Computed values

Formula & Symmetry & Case & Theory & Remark & Result \\
\hline
an N vacancy with added F near the interface of pseudomorphic Al0.25Ga0.75N on GaN(0001) & - & 1.6 Å into the Al0.25Ga0.75N from interface 2, the N face, (000-1), of GaN against Al0.25Ga0.75N & HSE06 & one site in one model; shallow levels aren't counted & q(EF = E_VBM), GaN 2 e; stable charge q at the GaN conduction-band edge Fermi level position 0.00 e \\
the gas-phase ligand exchange Co(EtCp)2 + AlH3 → CoH(EtCp) + AlH2(EtCp) & - & - & ωB97X-D3(BJ) & - & entropy of reaction at 298 K and 1 bar 72.7 J/(mol K); reaction zero-point energy change ΔE_ZPE 1.3 kJ mol⁻¹ \\
2H-MoSe2 & - & interstitial gold & HSE06 & - & shortest Au–Se bond length, q = +1 2.33 Å; shortest Au–Se bond length, q = -1 2.64 Å \\
Al7BN8 & Cm & Bi on Al's site, an ordered alloy, on the 4b site with 4 N neighbours at a mean 1.88 Å & DD-RSH-CAM & - & free-to-bound emission linewidth at 300 K (electron capture in charge state +1) 0.66 eV \\
amorphous In-Ga-Zn oxide (In:Ga:Zn = 1:4:1) & - & O atom (neighbours Ga at 1.86 Å (which has 4 O), In at 2.07 Å (5 O), In at 2.08 Å (6 O); 2.48 Å from the defect) at interstitial H (charge -1; as H on metal; nearest metals In at 1.7 Å, Ga at 2.6 Å, In at 2.7 Å, Ga at 2.8 Å and Zn at 2.8 Å) & r2SCAN & such values missed their lab check; a learned potential made the glass; usually not the lowest form at this charge & ¹⁷O quadrupole coupling C_Q (eQV_zz/h) 5.86 MHz; EFG asymmetry parameter η 0.46 \\
Si-H bond of Si(OSiH3)(SiH3)2-H, a model cluster for native silicon oxide, oxidized by aqueous ClO⁻ & - & 1 M etchant, +3 explicit H2O, multi-step oxidation & ωB97M-V/C-PCM//B3LYP-D4 & this method missed its lab check; no saddle was found, so a constrained structure stands in for it; in ωB97M-V/SMD it lies below a neighboring minimum, so is no barrier from that side & Gibbs free energy change at 25 °C from the separated reactants to transition state 1 (Si-O bond-forming step) 20.4 kJ mol⁻¹ \\
near-surface diffusion of C deeper into Si/Ti-terminated TiSi(210) & - & axes b < c < a, 1.0 C atoms/nm², from its most stable site on the surface to that up to 2.15 Å deep & BEEF-vdW + harmonic transition-state theory on rescaled rev-vdW-DF2 geometries and vibrations & not checked against measurements & log₁₀(k/s⁻¹) at 200 °C 6.7; log₁₀(k/s⁻¹) at 300 °C 7.8; log₁₀(k/s⁻¹) at 400 °C 8.5 \\
interstitial O near the interface of amorphous ZrO2 on amorphous Al2O3 & - & 4.4 Å into the amorphous ZrO2 from interface 2, bonded to 2 O + 1 Zr at charge +2, bonded to 3 Zr at charge -2 & HISS & one site in one model; includes a wider rearrangement of the stack; the defect moves or rebonds away from this site; its depth differs with its charge; the same calculation in HSE06 missed its lab check & effective correlation energy U (negative for negative-U behavior), charge state -1 -0.41 eV \\
interstitial Pd in amorphous TaB2 & - & starting positions at the largest voids, after relaxation, mean over sites & PBEsol on r2SCAN geometries & the same calculation in r2SCAN missed its lab check; a learned potential made the glass; other atoms move most in some hops; the glass settled further at some sites; single hops understate the barrier to diffusion & lowest single-hop migration barrier 2.03 eV; solution energy at the transition state of the lowest-barrier hop (bulk Pd reference) 2.45 eV \\
amorphous SiO2 on amorphous InGaZnO4 & - & In atom (bonded to 5 O at 2.00 to 2.47 Å and 1 S at 2.60 Å; bonded to the added S; 0.3 Å into the amorphous SiO2 from the interface) at an O vacancy with added S (charge 0; 0.7 Å into the amorphous InGaZnO4 from the interface) in a stack & PBEsol ΔSCF on HSE06 geometries & atoms' shifts narrowly missed their lab check; one small model of the interface & In 3d binding energy shift with respect to the same atom without the defect -0.06 eV; initial-state part of the defect-induced In 3d BE shift (same atom, with vs. without the defect) 0.10 eV; core-hole screening contribution to the In 3d shift with respect to the same atom in the absence of the defect -0.16 eV \\
amorphous 1:1:2 indium-gallium-zinc oxide & - & Ga atom (bonded to 4 O; 3.81 Å from the defect) at an O vacancy holding one H (charge -1; as H on metal; the missing O was bonded to 1 In, 1 Ga and 2 Zn; nearest metals In at 1.7 Å, Zn at 2.1 Å, Zn at 2.2 Å, Ga at 2.6 Å and Ga at 3.5 Å) & r2SCAN & not checked against measurements; a learned potential made the glass; metals trap two of the electrons, and in HSE06 such forms are almost never as stable as charge +1; without the cell's charged background, about 0.2 eV higher per unit of positive charge; with the core hole its sign may differ & Ga 1s binding energy shift in the initial-state approximation, relative to the Ga mean in the pristine film -0.34 eV; initial-state gallium 1s core-electron binding energy minus that of the same atom without the defect -0.03 eV \\
adsorbate-free Cu(111) & - & C atom (bonded to 2 H, N and C; one of 2 alike) of intact adsorbed SiH3(NEt2), adsorbed at an areal density of 1.14/nm² & PBEsol ΔSCF on r2SCAN+rVV10 geometries & not checked against measurements & core-level C 1s binding-energy shift (relative to C bonded to 2 H, N and C in gaseous SiH3(NEt2), after adding the adsorbate-free surface's work function) -0.87 eV \\